Computed values

When the reaction Al(CH3)3* → Al(CH3)2* + CH3* on Al-terminated RuAl(100) whose surface already holds 1.9 PF3 per nm² (surface cell area 1.07 nm²) is calculated with RPBE//rev-vdW-DF2 (remark: this method puts whole depositions too far uphill; an adsorbed state may be short-lived), the reaction energy (each species adsorbed separately) is 0.18 eV.